Task: estimate the PBEsol ΔSCF on r2SCAN+rVV10 geometries result for a surface Mo atom (bonded to O and 10 Mo, and to 2 Si of the adsorbate; 1.0 Å below the adsorbate-free surface's top heavy atom) beside intact adsorbed Si2H6 on p(2×1)-O/Mo(110) (0.5 ML, threefold hollow) (θ = 0.89 nm⁻²) (remark: its lab check passed, but had no case like this; partly dissociated, with a bond stretched by over 18%).
Answer: BE(Mo 3d5/2) relative to the Fermi edge with single-line experimental calibration 227.94 eV and molybdenum 3d5/2 core-electron binding energy shift (ΔCEBE) from the same level in the substrate 0.05 eV

Task: estimate the DD-r2SCAN result for Pt on Zr's site in monoclinic ZrO2 (P21/c) (in its lowest form at each charge) (remark: not checked against measurements).
Answer: defect relaxation volume in charge state -2 at E_F = E_VBM 5.2 Å³, relaxation volume in charge state -2 with the Fermi level at the conduction band minimum 4.6 Å³, sensitivity of the defect formation energy to biaxial tensile strain in the (001) plane, charge state -2, electron chemical potential at the VBM -201 meV/% and strain coefficient of the formation energy for uniaxial stress along [100], tension positive, charge state q = -2, E_F = VBM -74 meV/%

Q: What does PBE0-D3(BJ) give for gaseous NHBr2?
A: The molecular dipole is 1.16 D, the highest occupied molecular orbital eigenvalue, ε_HOMO is -7.58 eV, the calculated HOMO-LUMO separation is 4.94 eV, the ZPVE is 42.3 kJ mol⁻¹, the standard-state entropy at 298 K is 298 J/(mol K) and the harmonic vibrational frequency of the most intense IR band is 3498 1/cm.

Q: What does r2SCAN + spin-orbit coupling + Boltzmann transport with a constant mean free path give for rhombohedral BaNi12B6 (R-3m) (after r2SCAN structural relaxation) (remark: the same calculation in r2SCAN missed its lab check; a component's sign depends on the scattering that is assumed)?
A: The 295 K ordinary Hall coeff. (low field, B along a, − for electrons, + for holes) is -1.68 ×10⁻¹⁰ m³/C, the normal Hall coefficient at 295 K in a weak magnetic field parallel to c (negative for n-type conduction) is 0.613 ×10⁻¹⁰ m³/C and the orientationally averaged weak-field ordinary Hall coefficient at 295 K is -0.912 ×10⁻¹⁰ m³/C.

Q: What does r2SCAN give for a hydroxyl's H at interstitial H (charge -1; with two electrons trapped on metals) in amorphous In-Zn-O with In:Zn = 2:1 (remark: such values missed their lab check, which had only other elements; a learned potential made the glass; most sites may ionize in a larger cell; some sites aren't minima in HSE06; most sites include a lasting rearrangement of the glass; most sites are probably less stable than at charge +1)?
A: The magnitude of the ²H NQCC C_Q, 8-site average is 0.243 MHz, the lowest absolute value of C_Q(²H) across 8 sites is 0.196 MHz, the ²H C_Q magnitude (max. of 8 sites) is 0.292 MHz and the ²H C_Q magnitude std. dev. (1σ, 8 sites) is 0.031 MHz.

Task: estimate the r2SCAN+rVV10 result for the reaction Zr* + 4 F* + 2 Hhfac(g) → Zr vacancy + ZrF2(hfac)2(g) + 2 HF(g) at a top Zr atom (originally bonded to 6 F) on β-ZrF4 (-111) surface (in-plane supercell area: 1.80 nm2) (remark: this method missed its lab check on which materials etch).
Answer: ΔE_overall per atom removed 2.33 eV

Task: estimate the B2GP-PLYP-D3(BJ)//ωB97X-D3(BJ) result for the gas-phase ion-pair formation e⁻ + SnMe2(iPr) → SnMe2⁻ + iPr⁺ + e⁻ (remark: not checked against measurements).
Answer: thermodynamic threshold (T = 0 K) 7.93 eV

Q: What does vdW-DF2 give for SiMe3(OMe) adsorbed on TiN(111), with a full layer of NH in the places of the next N (1.08 intact molecules per nm²) (remark: not checked against measurements; an idealized termination)?
A: The adsorption energy, negative when adsorption is favourable is -0.49 eV.